Q: What does r2SCAN give for orthorhombic CaAu₆In [Amm2]?
A: The bare plasma frequency ωpl is 6.23 eV, the √⟨v_F²⟩ is 9.39 ×10⁵ m/s, the ρ0 × λ is 12.5 ×10⁻¹⁶ Ω m², the plasma frequency along the direction where it is lowest is 5.43 eV, the largest intraband plasma frequency is 6.85 eV and the product of bulk resistivity and mean free path (ρ0λ) along the optimal axis is 10.9 ×10⁻¹⁶ Ω m².

Q: What does r2SCAN give for orthorhombic Sc₆Ir₅In [Immm]?
A: The bare plasma frequency ωpl is 2.29 eV, the √⟨v_F²⟩ is 4.25 ×10⁵ m/s, the ρ0 × λ is 44.1 ×10⁻¹⁶ Ω m², the plasma frequency along the direction where it is lowest is 2.10 eV, the largest intraband plasma frequency is 2.58 eV and the product of bulk resistivity and mean free path (ρ0λ) along the optimal axis is 42.0 ×10⁻¹⁶ Ω m².

Task: estimate the r2SCAN result for Ti4Zn5 [I4/mmm].
Answer: bare plasma frequency ωpl 2.36 eV, √⟨v_F²⟩ 2.88 ×10⁵ m/s, ρ0 × λ 28.1 ×10⁻¹⁶ Ω m², plasma frequency along the direction where it is lowest 2.01 eV, largest intraband plasma frequency 2.93 eV and product of bulk resistivity and mean free path (ρ0λ) along the optimal axis 20.0 ×10⁻¹⁶ Ω m²

Q: What does r2SCAN give for tetragonal Mg₅Pd₄Cu [P4/mmm]?
A: The bare plasma frequency ωpl is 6.63 eV, the √⟨v_F²⟩ is 8.60 ×10⁵ m/s, the ρ0 × λ is 10.2 ×10⁻¹⁶ Ω m², the plasma frequency along the direction where it is lowest is 6.58 eV, the largest intraband plasma frequency is 6.65 eV and the product of bulk resistivity and mean free path (ρ0λ) along the optimal axis is 9.60 ×10⁻¹⁶ Ω m².

Q: What does r²SCAN+rVV10 give for orthorhombic RaAuAmSe₃ [Cmcm]?
A: The bare plasma frequency ωpl is 1.43 eV, the √⟨v_F²⟩ is 1.96 ×10⁵ m/s, the ρ0 × λ is 53.3 ×10⁻¹⁶ Ω m², the plasma frequency along the direction where it is lowest is 0.76 eV, the largest intraband plasma frequency is 2.07 eV and the product of bulk resistivity and mean free path (ρ0λ) along the optimal axis is 27.6 ×10⁻¹⁶ Ω m².

Task: estimate the r2SCAN result for orthorhombic Nb₆Mo₅Pt [Immm].
Answer: bare plasma frequency ωpl 4.55 eV, √⟨v_F²⟩ 5.32 ×10⁵ m/s, ρ0 × λ 13.8 ×10⁻¹⁶ Ω m², plasma frequency along the direction where it is lowest 4.17 eV, largest intraband plasma frequency 5.03 eV and product of bulk resistivity and mean free path (ρ0λ) along the optimal axis 11.9 ×10⁻¹⁶ Ω m²

Q: What does r2SCAN give for orthorhombic Sr₂Pt₃Zn₅ [Ibam]?
A: The bare plasma frequency ωpl is 3.33 eV, the √⟨v_F²⟩ is 4.41 ×10⁵ m/s, the ρ0 × λ is 21.5 ×10⁻¹⁶ Ω m², the plasma frequency along the direction where it is lowest is 3.13 eV, the largest intraband plasma frequency is 3.61 eV and the product of bulk resistivity and mean free path (ρ0λ) along the optimal axis is 18.1 ×10⁻¹⁶ Ω m².

Task: estimate the r2SCAN result for rhombohedral Y₂HfFe₉ [R3̄m].
Answer: bare plasma frequency ωpl 2.90 eV, √⟨v_F²⟩ 2.82 ×10⁵ m/s, ρ0 × λ 20.3 ×10⁻¹⁶ Ω m², plasma frequency along the direction where it is lowest 2.40 eV, largest intraband plasma frequency 3.11 eV and product of bulk resistivity and mean free path (ρ0λ) along the optimal axis 18.1 ×10⁻¹⁶ Ω m²

Task: estimate the r2SCAN result for monoclinic Ba₂Hg₃Pd₇O₁₄ [C2/m].
Answer: bare plasma frequency ωpl 1.09 eV, √⟨v_F²⟩ 2.29 ×10⁵ m/s, ρ0 × λ 118 ×10⁻¹⁶ Ω m², plasma frequency along the direction where it is lowest 0.51 eV, largest intraband plasma frequency 1.37 eV and product of bulk resistivity and mean free path (ρ0λ) along the optimal axis 66.0 ×10⁻¹⁶ Ω m²

Task: estimate the r2SCAN result for monoclinic Mn₂Pd₆Pt [C2/m].
Answer: bare plasma frequency ωpl 3.38 eV, √⟨v_F²⟩ 2.57 ×10⁵ m/s, ρ0 × λ 13.7 ×10⁻¹⁶ Ω m², plasma frequency along the direction where it is lowest 3.05 eV, largest intraband plasma frequency 3.58 eV and product of bulk resistivity and mean free path (ρ0λ) along the optimal axis 12.3 ×10⁻¹⁶ Ω m²

Q: What does r2SCAN give for orthorhombic HfZr₂Rh [Cmcm]?
A: The bare plasma frequency ωpl is 3.20 eV, the √⟨v_F²⟩ is 2.85 ×10⁵ m/s, the ρ0 × λ is 15.1 ×10⁻¹⁶ Ω m², the plasma frequency along the direction where it is lowest is 2.94 eV, the largest intraband plasma frequency is 3.46 eV and the product of bulk resistivity and mean free path (ρ0λ) along the optimal axis is 14.3 ×10⁻¹⁶ Ω m².

Q: What does r2SCAN give for tetragonal Sm₂CdGe₂ [P4/mbm]?
A: The bare plasma frequency ωpl is 2.79 eV, the √⟨v_F²⟩ is 4.68 ×10⁵ m/s, the ρ0 × λ is 31.5 ×10⁻¹⁶ Ω m², the plasma frequency along the direction where it is lowest is 2.49 eV, the largest intraband plasma frequency is 3.31 eV and the product of bulk resistivity and mean free path (ρ0λ) along the optimal axis is 20.9 ×10⁻¹⁶ Ω m².